amorphous InGaZnO4 (cooled at 3 K/ps), O atom (bonded to 3 In; 3.89 Å from the defect) at an O vacancy holding two H (charge +2; as one H on metal and a hydroxyl; the missing O was bonded to 1 In, 1 Ga and 2 Zn; nearest metals Ga at 1.9 Å, Zn at 2.1 Å, Zn at 2.5 Å, In at 2.6 Å and Ga at 3.5 Å) by DFT (r2SCAN) (remark: such values missed their lab check; a learned potential made the glass; includes a lasting rearrangement of the glass) → ¹⁷O QCC (C_Q) 3.37 MHz, quadrupolar asymmetry 0.87
silicon (space group Fd-3m) substitutionally doped with boron to 3.9×10²⁰ atoms/cm³ (0.781 atomic percent), periodic neutral impurities, r2SCAN lattice of the undoped host, spin-orbit coupling neglected by DFT (r2SCAN) (remark: not checked against measurements) → zone-folding-corrected Fermi velocity ratio v_F(doped)/v_F(undoped band) 1, Bloch spectral weight of the unfolded band at the Fermi level E_F 99 %, B contribution to the band at the Fermi level 1.3 %, host band weight on the substitution site before doping (at the Fermi surface) 0.8 %
tetragonal Os2Al3 intermetallic (space group I4/mmm, #139), (101) single crystal, in-plane transport perpendicular to [010], fully diffuse surface scattering (p = 0) by r2SCAN + a Boltzmann size-effect model (remark: not checked against measurements; its bulk resistivity comes from a calculation that missed its lab check) → 295 K resistivity of a square nanowire, 5 nm × 5 nm cross-section 135 uOhm cm, 295 K resistivity of a square nanowire, 10 nm × 10 nm cross-section 85.2 uOhm cm, 295 K resistivity of a square nanowire, 20 nm × 20 nm cross-section 61.1 uOhm cm
bare Pt(111), one impact of a neutral 6.8 eV Xe atom, incident at 45° from the normal, on a line that passes 1.08 Å from Pt at the top and 1.87 Å from Pt at the top, slab at 0 K, depths below the host's highest atom, negative above it by r2SCAN molecular dynamics (remark: one trajectory, not a mean) → slab kinetic energy at 369.2 fs 1.46 eV
Ti(NH)Br3 adsorbed on the N/Ti-terminated TiN(100) surface by RPBE//rev-vdW-DF2 (remark: the same calculation in rev-vdW-DF2 missed its lab check) → formation energy taking Ti(s), HBr(g), NH3(g) and H2(g) as the reference states -5.61 eV
quartz (SiO2) (space group P3221, #154), Re-for-Si substitution, spin-polarized, total moment 1 μB at charge state +2 and 2 μB at charge state +1 by DD-r2SCAN → generalised configuration coordinate offset ΔQ between the +2 and +1 charge states 2.48 amu^½ Å, ΔR_max between charge states +2 and +1 0.29 angstrom
bare W(110), reaction Si2Cl6 → Si2Cl5* + Cl*, 1.13 nm² cell, gas at 10 Pa by transition-state theory on optB88-vdW//r2SCAN+rVV10 (remark: r2SCAN+rVV10 missed its lab check on sticking probabilities; a lower, reacted state exists; with estimated vibrations) → lg(k/s⁻¹) for the reaction starting from the adsorbed state, 250 °C 10.5
polar Pca2₁ ZrO2 containing Tb on 6.25% of cation sites together with compensating O-site vacancies on 1.56% of O sites, zero external stress, one Zr30Tb2O63 SQS supercell, one domain, index 1 for the long axis and 3 for the polar axis, pointing along P relative to fluorite by DFT-PBEsol (remark: not checked against measurements) → elastic stiffness constant C11 346 GPa, elastic stiffness constant C22 366 GPa, elastic stiffness constant C33 368 GPa, elastic stiffness constant C23 130 GPa, elastic stiffness constant C13 117 GPa, elastic stiffness constant C12 145 GPa